- trigonal Cu1 Ni2 Sr2 in P-3m1, trigonal, spin-orbit: if heavy: linear response in r2SCAN electron-phonon coupling strength from r²SCAN with any correction for spin-orbit interaction 0.15